DFT results

DD-RSH-CAM run on HfZrO4 (HZO) (P-1), carbon substituting for oxygen, ordered alloy, Wyckoff position 2i with 1 Hf, 2 Zr and 1 O neighbors at an average distance of 2.20 Å (remark: a charge may not be stable) finished: charge-state transition level (0/+) referenced to the VBM = 3.87 eV, charge-state transition level (0/+) under the CBM = 2.65 eV, charge-state transition level (−/0) referenced to the VBM = 3.97 eV, charge-state transition level (−/0) under the CBM = 2.54 eV, charge-state transition level (2−/−) referenced to the VBM = 4.13 eV, charge-state transition level (2−/−) under the CBM = 2.38 eV
binary-encounter-Bethe (BEB) theory on Hartree-Fock orbitals with an ωB97M-V threshold run on gaseous LaCp3, name: tris(cyclopentadienyl)lanthanum (remark: not checked against measurements; its ionization threshold is unsure; Hartree-Fock's electronic state may differ from DFT's) finished: total EI cross section (8 eV) = 0.0785 Å², total EI cross section (10 eV) = 1.83 Å², total EI cross section (12 eV) = 4.28 Å², total EI cross section (15 eV) = 7.89 Å², total EI cross section (20 eV) = 15.4 Å², total EI cross section (30 eV) = 26.5 Å²
PBE0-D3(BJ)/SMD//B3LYP-D4 with no outer waters run on aqueous conversion of [In(OH)3(H2O)3] (octahedral, singlet) to [In(OH)3(H2O)] (tetrahedral, singlet), water gained or lost referenced to the liquid (remark: not checked against measurements) finished: standard Gibbs free energy change at 25 °C = -6.8 kJ/mol
HSE06 on r²SCAN geometries run on amorphous InGaZnO4 of low density (5.53 g/cm³), O atom (bonded to 1 In, 2 Ga and 1 Zn at 1.85 to 2.60 Å), defect-free, quenched sample 3 (remark: such values missed their lab check; a learned potential made the glass) finished: ¹⁷O C_Q = -3.42 MHz
HSE06 ΔSCF on r²SCAN+rVV10 geometries run on (101) face of alpha-cristobalite SiO2 carrying 4.9 hydroxyls per square nanometre as single silanols, Hf atom (in C6H20HfLaN3O2; bonded to O and 3 N) of the adsorbed product of the step La-O-H* + Hf(NMe2)4 → La-O-Hf(NMe2)3* + HNMe2 (earlier: LaCp3 binds at O-H and loses Cp as CpH, then H2O replaces the grafted group's Cp with OH, releasing CpH (twice)), adsorption density 0.61 nm⁻² (remark: not checked against measurements; the product may have lower forms; less sure, as electrons probably drifted into a level that the hole pulls down; less sure for a transition metal in a compound) finished: Hf 4f7/2 binding energy shift relative to Hf bonded to 4 N in gas-phase Hf(NMe2)4 = 0.41 eV
ωB97X-D3(BJ) run on gaseous iPr, name: isopropyl radical finished: shortest C–H bond length = 1.084 Å, length of the longest C–H bond = 1.102 Å, carbon–carbon bond length = 1.489 Å
a mean-field microkinetic model on rev-vdW-DF2 (worse than guessing on published processes) run on Mo3Si thermal ALD with alternating MoI4 and SiH3N(CH3)2 pulses, MoI4 first, on Si-terminated Mo3Si(110), doses: 10 Pa for 2 s then 100 Pa for 10 s, with 5 s purges (remark: this model missed its lab check; growth from the precursor alone may be false; some by-products' volatility is assumed; saturation is unsure, as dense layers rebuild the surface; by-products leave only because the model's crowding weakens their binding; self-limited growth, off the film's composition, with solid C favoured; the amount may depend on the film's assumed reach) finished: net Mo gain per ALD cycle at a substrate temperature of 200 °C = 19 atoms/nm², net Si gain per ALD cycle at a substrate temperature of 200 °C = 38 atoms/nm²
transition-state theory on r²SCAN+rVV10 (no better than guessing on published processes) run on bare Mo(110) vs. a-HfO2 (6.7 OH/nm²), initial uptake of MoO2Cl2 after the inhibitor pyridine (100 Pa; a full layer wherever it stays), P_prec = 10 Pa (remark: this method missed its lab check on sticking probabilities; first steps on ideal surfaces, not a film's selectivity; one patch of a glass that a learned potential made; this approach missed its lab check on selectivity; uptake on Mo(110) is rough) finished: log10 uptake rate on Mo(110) minus log10 uptake rate on HfO2 at 250 °C = 0.0, log10 uptake rate on Mo(110) minus log10 uptake rate on HfO2 at 400 °C = -0.1, log10 uptake rate on Mo(110) minus log10 uptake rate on HfO2 at 550 °C = -0.4
PBE0-D3(BJ)//ωB97X-D3(BJ) run on dissociation of HfHF2 into HfF2 and H in the gas phase (remark: not checked against measurements; the spin-orbit correction may lower a closed shell slightly too much) finished: dissociation energy at 0 K = 3.04 eV
PBEsol ΔSCF on r²SCAN+rVV10 geometries run on bare Ge(100), with buckled dimers (p(2×2)), C atom (bonded to 2 H, O and C) of intact adsorbed EtOH, coverage 0.78 per nm² (remark: less sure, as electrons probably drifted into a level that the hole pulls down) finished: binding energy E_b of the carbon 1s level with respect to the vacuum level of the surface without adsorbates (calibrated to one measured line) = 291.65 eV
ωB97M-V//ωB97X-D3(BJ) run on the gas-phase dissociative ionization e⁻ + InCl2(NC4H8) → InCl(NC4H8) + Cl⁺ + 2 e⁻, ligand: pyrrolidino (remark: not checked against measurements) finished: thermochemical threshold at 0 K = 16.63 eV
r²SCAN-D4//ωB97X-D3(BJ) run on gas-phase dissociation YCl3(SMe2) → YCl2(SMe2) + Cl (remark: not checked against measurements) finished: dissociation energy at 0 K = 5.70 eV